When the NbN/Al0.75Y0.25N/NbN stack in short circuit ((0001)-oriented wurtzite film, N-terminated (111) electrodes) (monodomain film with 8 cation planes and abrupt contacts, minority cation ordered in zigzag chains, mismatch taken up by straining the rocksalt NbN, contact at the head end of P) is calculated with r2SCAN+rVV10 (remark: not checked against measurements; the electrode is strained by up to 7.4%; an electrode reconstructed), the areal density of contacts from the film's Al to the electrode's Nb is 5.4 per nm², the shortest length of contacts from the film's Al to the electrode's Nb is 3.36 Å, the mean length of contacts from the film's Al to the electrode's Nb is 3.37 Å, the areal density of contacts from the film's Y to the electrode's Nb is 8.1 per nm², the shortest length of contacts from the film's Y to the electrode's Nb is 3.48 Å and the mean length of contacts from the film's Y to the electrode's Nb is 3.63 Å.
We ran rev-vdW-DF2 on CH2 adspecies on the Si termination of TaSi2(10-12) (remark: this method missed its lab check; the surface itself rearranges) and found that its formation energy (against CH4(g) and H2(g)) is 0.53 eV.
When gaseous IrO2(OH) (name: hydroxodioxoiridium) is calculated with ωB97M-V//ωB97X-D3(BJ) (remark: not checked against measurements; spin-contaminated), the anion vertical detachment energy is 2.70 eV.
We ran rev-vdW-DF2 on r2SCAN+rVV10 geometries on one Y atom on free-standing monolayer h-BN with a divacancy (remark: the same calculation in r2SCAN+rVV10 missed its lab check) and found that its binding energy (at its deepest site, against the free atom, positive if bound) is 8.36 eV, its energy relative to the free atom (at the transition state for passing through) is -6.12 eV, its energy relative to an adatom on the pristine sheet (at its deepest site) is -7.79 eV and its energy relative to an adatom on the pristine sheet (at the transition state for passing through) is -5.55 eV.
We ran rev-vdW-DF2 on an ordered monolayer of the alcohol C8H18O (R-OH → RO* + H*, R = octyl, H* on a surface anion) on clean monoclinic HfO2(001) (2.53 molecules/nm², 2 per cell) (remark: not checked against measurements) and found that its reaction energy per molecule (from the uncoated surface and the gas, negative if favourable) is -2.77 eV and its reaction energy per area (from the uncoated surface and the gas, negative if favourable) is -7.0 eV/nm².
When Sr on La's site in hexagonal La2O3 (P-3m1) (in the growth that favours it most, with chemical potentials relative to the elements of -4.82 eV for Sr and -7.53 eV for La) is calculated with r2SCAN with HSE06 band edges (remark: not checked against measurements), the formation energy with Fermi level at valence band top (charge +1) is 0.36 eV, the formation energy with Fermi level at valence band top (charge -1) is 2.06 eV and the formation energy with Fermi level in mid gap is -0.58 eV.
When the gas-phase oxidative addition MoCl4 + H2O → MoH(OH)Cl4 is calculated with transition-state theory with Eckart tunneling on ωB97M-V//ωB97X-D3(BJ) (remark: this method missed its lab check on rates; needs a change of spin, so may be far slower; may be far slower at low pressure), the log10 of the reaction probability per collision (100 °C, singlet path, high-pressure limit) is -35.5, the log10 of the reaction probability per collision (200 °C, singlet path, high-pressure limit) is -29.0, the log10 of the reaction probability per collision (300 °C, singlet path, high-pressure limit) is -24.7 and the log10 of the reaction probability per collision (400 °C, singlet path, high-pressure limit) is -21.6.
We ran rev-vdW-DF2 on r2SCAN+rVV10 geometries on a single Sr adatom on free-standing monolayer h-BN with an H-terminated six-atom ring vacancy (6 rim atoms, one H each) (remark: not checked against measurements) and found that its barrier to pass through the sheet from where it lands is 1.81 eV.
When the gas-phase reaction Ga(nacnac)3 → Ga(nacnac)2 + nacnac (nacnac: N,N'-dimethyl-2,4-pentanediiminato) is calculated with PBE0-D3(BJ) (remark: not checked against measurements), the bond dissociation enthalpy at 298 K is 268.5 kJ/mol and the reaction entropy at 298 K and 1 bar is 278 J/(mol K).
When the reaction ScCp2Cl(g) + 4 Al(CH3)3(g) + H2(g) → Al3Sc(s) + AlCl(g) + 2 CpH(g) + 12 CH3(g) is calculated with ωB97M(2) with measured sublimation enthalpies and rev-vdW-DF2's formation energy of the solid (remark: the same calculation in ωB97M-V missed its lab check), the reaction enthalpy at 298 K is 24.11 eV.
We ran ωB97M-V//ωB97X-D3(BJ) on the gas-phase dissociative ionization e⁻ + SiMe(OMe) → Si(OMe)⁺ + CH3 + 2 e⁻ (remark: not checked against measurements) and found that its thermochemical threshold energy at 0 K is 9.25 eV.
We ran HSE06 on r2SCAN geometries on GaN (space group P63mc) doped with 2.7×10²¹ cm⁻³ Ge (6.25% of the N sublattice) (without spin-orbit coupling, periodic arrangement of neutral dopant atoms, undoped bulk r2SCAN cell dimensions) (remark: not checked against measurements; the valence band edge is ill-defined) and found that its calculated mean energy of the minority-spin Ge p level in the gap (above the valence band edge) is 0.91 eV, its calculated bottom of the minority-spin Ge p level in the gap (above the valence band edge) is 0.47 eV, its calculated top of the minority-spin Ge p level in the gap (above the valence band edge) is 1.38 eV, its filling of the minority-spin Ge p level in the gap is 100 % and its share on Ge of the minority-spin Ge p level in the gap is 32 %.
We ran PBEsol ΔSCF on HSE06 geometries on an O atom (bonded to 5 La at 2.35 to 2.96 Å; 4.4 Å into the amorphous La2O3 from the interface) in a stack of a-La2O3/a-SiO2 stack (remark: atoms' shifts narrowly missed their lab check; one small model of the interface) and found that its core-level O 1s binding-energy shift (relative to the mean line inside the amorphous La2O3) is 0.15 eV, its initial-state part of the O 1s shift (relative to the mean line inside the amorphous La2O3) is 0.18 eV and its final-state (screening) part of the O 1s shift (relative to the mean line inside the amorphous La2O3) is -0.03 eV.
We ran ωB97M-V//r2SCAN+rVV10 with a CCSD(T) cluster correction on the reaction Cl* + SiHCl3 → H* + SiCl4 on 2×1 reconstruction of the Si0.5Ge0.5 (100) surface terminated with one chlorine per dimerized atom (cell footprint 1.22 nm²) (remark: r2SCAN+rVV10 missed its lab check on barriers; one random arrangement of the alloy) and found that its transition-state energy (relative to the separated reactants) is 1.68 eV.
We ran r2SCAN+rVV10//rev-vdW-DF2 on the surface reaction P2(ads) → 2 P(ads) on Si-terminated PtSi(011) (lattice constants b < a < c) (remark: not checked against measurements) and found that its reaction energy (each species adsorbed separately) is 0.80 eV.
We ran ωB97X-D3(BJ) on the gas-phase silylation reaction NiCl2 + SiH4 → Ni(SiH3)Cl + HCl and found that its activation entropy at 298 K and 1 bar (from separated reactants, triplet path) is -107.0 J/(mol K) and its zero-point contribution to the activation enthalpy (from separated reactants, triplet path) is -5.4 kJ/mol.
We ran HSE06-D3//r2SCAN+rVV10 on atomic Cl adsorbed on α-cristobalite SiO2(101) with 4.9 Si-CH3 per nm² (coverage of 0.61 nm⁻²) (remark: not checked against measurements; at best metastable, as a reacted form is lower in r2SCAN+rVV10) and found that its adsorption energy (negative if bound) is -0.24 eV and its adsorption energy (against half a free Cl2 molecule) is 1.08 eV.
When the gas-phase reaction Hf(OEt)4 + H2O → Hf(OH)(OEt)3 + EtOH is calculated with PBE0-D3(BJ), the magnitude of the transition state's imaginary frequency is 789 cm-1, the O-H distance in the transition state (breaking bond) is 1.240 Å, the Hf-O distance in the transition state (breaking bond) is 2.166 Å, the O-H distance in the transition state (forming bond) is 1.165 Å and the Hf-O distance in the transition state (forming bond) is 2.204 Å.
When the second transition state for H3PO4-assisted hydrolysis of the Si–N bond in the silicon nitride cluster model Si(NH2)3-NHSiF3 in aqueous solution (3 further explicit waters, etchant at 1 mol/L, associative path; at this point: H transfer) is calculated with ωB97M-V/SMD//B3LYP-D4, the Si-N Wiberg bond order (bond to the leaving group) is 0.71, the intrinsic atomic orbital charge on the central Si is 1.75 e and the intrinsic atomic orbital charge on the leaving N is -1.21 e.
We ran ωB97X-D3(BJ) on gaseous CH3CHF2⁺ (doublet, cation of: 1,1-difluoroethane) and found that its Hirshfeld charge on the CH3 group is 0.43 e, its Hirshfeld charge on the CH group is 0.44 e, its Hirshfeld charge on each F atom is 0.06 e, its Hirshfeld spin population on the CH3 group is 0.45, its Hirshfeld spin population on the CH group is 0.31 and its Hirshfeld spin population on each F atom is 0.12.
We ran HSE06 on r2SCAN geometries on an O atom (bonded to 1 In and 2 Ga at 1.82 to 2.15 Å) in underdense amorphous InGaZnO4 of density 5.24 g/cm³ (sample 6, generated by quenching, no defect introduced) (remark: such values missed their lab check; a learned potential made the glass) and found that its quadrupole coupling C_Q of ¹⁷O is 5.78 MHz.
When an O atom (bonded to 2 Si at 1.63 to 1.66 Å with an angle of 130°; 3.4 Å from the defect's centre; 0.8 Å into the amorphous SiO2 from the interface) at a Si dangling bond (backed by two Si and one Ge) (charge 0; spin moment 1 μB; 0.8 Å into the Si0.5Ge0.5 from the interface) in a stack of SiO2/strained-Si0.5Ge0.5(001) (in-plane lattice constant of Si) is calculated with PBEsol ΔSCF on HSE06 geometries (remark: atoms' shifts narrowly missed their lab check; one small model of the interface; the alloy is an ordered stand-in), the initial-state part of the O 1s shift (relative to the same atom without the defect) is -0.01 eV and the final-state (screening) part of the O 1s shift (relative to the same atom without the defect) is -0.06 eV.
We ran harmonic transition-state theory on optB88-vdW//rev-vdW-DF2 on the bond-breaking step that turns adsorbed BBB into adsorbed B2 plus boron adatom on Al/Co-terminated CoAl(110) (remark: the same calculation in rev-vdW-DF2 missed its lab check on barriers; the saddle has no imaginary mode on a rigid slab) and found that its log10 of the forward rate constant in s⁻¹ (200 °C) is 0.2, its log10 of the forward rate constant in s⁻¹ (300 °C) is 2.4 and its log10 of the forward rate constant in s⁻¹ (400 °C) is 3.9.
We ran ωB97M-V//ωB97X-D3(BJ) on the dissociative attachment of a free electron to POCl2 (gas phase, products POCl⁻ and Cl) (remark: not checked against measurements) and found that its thermochemical threshold energy at 0 K is 0.28 eV.